Computed values

r2SCAN+rVV10 run on TiSeS in Pnma finished: volume = 21.2 Å³/atom